Computed values

CoAg intermetallic in P4/nmm by DFT-PBEsol → V/N 13.6 A^3/atom
Fe7Ga intermetallic in I4/mmm by DFT-r2SCAN → V/N 11.9 A^3/atom
Ca2GdIr2Ga7 intermetallic in R-3m by PBE+U → V/N 19.4 A^3/atom
Al3S4 in P-43m by DFT (LDA) → V/N 19.1 A^3/atom
Zn6N (zinc nitride) in P-31m by MACE-MPA-0 (machine-learned potential) → V/N 14.1 A^3/atom
CrAl4 intermetallic in I4/m by DFT (LDA) → V/N 13.9 A^3/atom
Zn3SSeTe in Imm2 by MACE-MPA-0 (machine-learned potential) → V/N 24.4 A^3/atom
Sr2AgCd intermetallic in P21/m by PET-OMat-S (machine-learned potential) → V/N 34.2 A^3/atom